With PBEsol+SOC, we obtain for ErCoSi2 (space group Cmcm) a density of states N(E) averaged over approximately E_F ± 0.2 eV of 1.948 states/eV per atom, a largest local spin magnetic moment μ_spin of 2.415 Bohr magnetons and a highest atom-resolved orbital moment m_L in absolute value of 3.370 Bohr magnetons.
With r2SCAN meta-GGA, we obtain for the (111) surface of Mg6Bi2N (space group Fm-3m) (15.6 Å film) a density of states N(E) averaged over approximately E_F ± 0.2 eV of 0.207 states/eV per atom.
Calculations on CuPd7P2(100) (space group #139) (t_film = 7.8 Å) with HSE06 hybrid DFT yield a density of states N(E) averaged over approximately E_F ± 0.2 eV of 0.369 states/eV per atom.
Calculations on the (110) surface of WPd5Cu4 (space group P4/mmm) (7.9 Å film) with HSE06 hybrid DFT yield a density of states N(E) averaged over approximately E_F ± 0.2 eV of 0.359 states/eV per atom.
With DFT (PBEsol), we obtain for MoTi2Mg(110) (space group #123) (t_film = 6.8 Å) a density of states N(E) averaged over approximately E_F ± 0.2 eV of 1.268 states/eV per atom.
Calculations on GaCoIrSc (space group #216) with HSE06 hybrid DFT yield a density of states N(E) averaged over approximately E_F ± 0.2 eV of 0.091 states/eV per atom.
With DFT (PBEsol), we obtain for CuNiSrSi(11-20) (space group #160) (t_film = 10.1 Å) a density of states N(E) averaged over approximately E_F ± 0.2 eV of 0.642 states/eV per atom.
Calculations on PtB(100) (space group #139) (t_film = 5.7 Å) with r2SCAN meta-GGA (remark: doubtful) yield a density of states N(E) averaged over approximately E_F ± 0.2 eV of 0.240 states/eV per atom.
Calculations on MoTa3(010) (space group #11) (t_film = 9.2 Å) with HSE06 hybrid DFT yield a density of states N(E) averaged over approximately E_F ± 0.2 eV of 0.722 states/eV per atom.
With r2SCAN+rVV10, we obtain for Ga3RuSr2(10-10) (space group #194) (t_film = 14.9 Å) a density of states N(E) averaged over approximately E_F ± 0.2 eV of 0.543 states/eV per atom.
With DFT-LDA, we obtain for RhNb (space group #11) a density of states N(E) averaged over approximately E_F ± 0.2 eV of 0.757 states/eV per atom and a Fermi velocity averaged over the Fermi surface of 4.507 10⁵ m/s.
With r2SCAN meta-GGA, we obtain for NiRu4V3(100) (space group #139) (t_film = 10.5 Å) a density of states N(E) averaged over approximately E_F ± 0.2 eV of 0.962 states/eV per atom.
With HISS, we obtain for NiRhP (space group #129) a density of states N(E) averaged over approximately E_F ± 0.2 eV of 0.082 states/eV per atom.
With TM, we obtain for FePtO2(11-20) (space group #166) (t_film = 8.3 Å) a density of states N(E) averaged over approximately E_F ± 0.2 eV of 0.846 states/eV per atom, a DOS spin polarization near E_F of 3.99 % and a largest local spin magnetic moment μ_spin of 3.563 Bohr magnetons.
With HSE06 hybrid DFT, we obtain for Ga2Ni3Mn(10-10) (space group #164) (t_film = 7.0 Å) (remark: doubtful: the cells may be in different spin or electronic states, so their differences needn't come from the stated change) a density of states N(E) averaged over approximately E_F ± 0.2 eV of 0.205 states/eV per atom and a DOS spin polarization near E_F of 22.70 %.
Calculations on Zn3Sr(11-20) (space group #166) (t_film = 6.5 Å) with r2SCAN+SOC yield a density of states N(E) averaged over approximately E_F ± 0.2 eV of 0.571 states/eV per atom.
With r2SCAN meta-GGA, we obtain for a (100) surface slab of CuPd2Hf (thickness ≈ 8 Å, indexed as {110} in the underlying tetragonal cell, Ni substituted for the outermost Cu) a density of states N(E) averaged over approximately E_F ± 0.2 eV of 0.731 states/eV per atom.
With r2SCAN+SOC, we obtain for Ga2Zn2Y(100) (space group #129) (t_film = 8.1 Å) a density of states N(E) averaged over approximately E_F ± 0.2 eV of 0.409 states/eV per atom.
Calculations on Bi2IrSc4(101) (space group #140) (t_film = 12.3 Å) with DFT (PBEsol) yield a density of states N(E) averaged over approximately E_F ± 0.2 eV of 0.749 states/eV per atom.
Calculations on BiIn2Sr(100) (space group #59) (t_film = 9.7 Å) with vdW-DF2 yield a density of states N(E) averaged over approximately E_F ± 0.2 eV of 0.369 states/eV per atom.
With HSE06 hybrid DFT, we obtain for Ga2Mg6N(111) (space group #225) (t_film = 9.9 Å) a density of states N(E) averaged over approximately E_F ± 0.2 eV of 0.338 states/eV per atom.
With r2SCAN meta-GGA, we obtain for the (010) surface of TiRh6Al5 (space group Cmmm) (19.0 Å film) a density of states N(E) averaged over approximately E_F ± 0.2 eV of 0.409 states/eV per atom.
Calculations on the (110) surface of MnFe2Ge (space group F-43m) (4.0 Å film) with HSE06 hybrid DFT yield a density of states N(E) averaged over approximately E_F ± 0.2 eV of 0.265 states/eV per atom, a DOS spin polarization near E_F of -1.56 % and a largest local spin magnetic moment μ_spin of 3.896 Bohr magnetons.
With SOGGA, we obtain for the (110) surface of RhPt4 (space group I4/m) (13.1 Å film) a density of states N(E) averaged over approximately E_F ± 0.2 eV of 1.830 states/eV per atom.
Calculations on Ti2NbHfC4(010) (space group #8) (t_film = 4.7 Å) with r2SCAN+D3(BJ)-ATM yield a density of states N(E) averaged over approximately E_F ± 0.2 eV of 0.425 states/eV per atom.
Calculations on the (110) surface of RuCoGaGe (space group F-43m) (8.3 Å film) with DFT (PBEsol) yield a density of states N(E) averaged over approximately E_F ± 0.2 eV of 0.603 states/eV per atom.
With r2SCAN meta-GGA, we obtain for Al2PtIrMg4(11-20) (space group #187) (t_film = 4.3 Å) a density of states N(E) averaged over approximately E_F ± 0.2 eV of 0.567 states/eV per atom.
With vdW-DF-cx, we obtain for Bi2Sn4P(10-11) (space group #166) (t_film = 7.4 Å) (remark: doubtful) a density of states N(E) averaged over approximately E_F ± 0.2 eV of 0.443 states/eV per atom.
With DFT (PBEsol), we obtain for Fe2CrV(110) (space group #216) (t_film = 4.0 Å) a density of states N(E) averaged over approximately E_F ± 0.2 eV of 1.247 states/eV per atom, a DOS spin polarization near E_F of 1.60 % and a largest local spin magnetic moment μ_spin of 1.709 Bohr magnetons.
Calculations on RuMo5Nb6(001) (space group #71) (t_film = 6.8 Å) with r2SCAN+D3(BJ)-ATM yield a density of states N(E) averaged over approximately E_F ± 0.2 eV of 1.149 states/eV per atom.
With DFT (PBEsol), we obtain for the (100) surface of MoRuGe4 (space group P21/m) (6.3 Å film) a density of states N(E) averaged over approximately E_F ± 0.2 eV of 0.683 states/eV per atom.
Calculations on the (110) surface of ScAg4 (space group I4/m) (9.2 Å film) with DFT (PBEsol) yield a density of states N(E) averaged over approximately E_F ± 0.2 eV of 0.592 states/eV per atom.